DFT results

When Ru(C₂H₄)Cl₃(ads) → RuCl₃(ads) + C₂H₄(ads) on Ru(0001) is calculated with r2SCAN+rVV10//rev-vdW-DF2 (remark: the same calculation in rev-vdW-DF2 missed its lab check; further bonds break past the saddle), the activation barrier from the adsorbed reactant is 0.58 eV.
When the reaction MoOCl* → MoCl* + O* on Mo(110) is calculated with r2SCAN+rVV10//rev-vdW-DF2 (remark: the same calculation in rev-vdW-DF2 missed its lab check), the activation barrier from the adsorbed reactant is 0.54 eV.